First-principles data

With r2SCAN ΔSCF on r2SCAN+rVV10 geometries, we obtain for an F atom (bonded to Ta; F-Ta 1.87 Å; one of 4 alike) of intact adsorbed TaF5 on Si(100)-(2×1), with one H on each dimer atom (coverage 0.85 per nm²) (remark: not checked against measurements) an initial-state part of the F 1s shift (relative to F bonded to Ta in gaseous TaF5, 1.88 Å from its heavy neighbour) of -0.32 eV.
With r2SCAN+rVV10, we obtain for EtSH adsorbed on bare CoSi2(111), ending in a Si-Co-Si trilayer (adsorbed without dissociation, 0.91/nm²) a net atoms-in-molecules (Bader) charge on the adsorbate of 0.10 e and a Φ(with adsorbate) − Φ(without adsorbate) of -1.00 eV.
With r2SCAN + Landauer transport, we obtain for the Σ5 (210)[001] symmetrical tilt grain boundary of CsCl-type RuAl with interstitial fluorine (0.84 at/nm² of solute) (remark: this method missed its lab check on pure metals' clean boundaries; may not be converged; the boundary changed form in its last relaxation) a solute-induced increase in specific grain boundary resistance of 0.060 fΩ m², a specific resistance (resistance × area) of 1.87 fΩ m², a mean probability of electron backscattering at the interface of 71.4 % and a Landauer conductance per unit area of 0.3821 ×10¹⁵ S/m².
Calculations on gaseous MoCp2(OMe)2⁻ (quartet, rearranged, anion of: bis(cyclopentadienyl)dimethoxomolybdenum) with B2GP-PLYP-D3(BJ)//ωB97X-D3(BJ) (remark: a ground state's spin is unsure) yield a doublet–quartet electronic energy gap (E<sub>D</sub> − E<sub>Q</sub>) of -0.04 eV.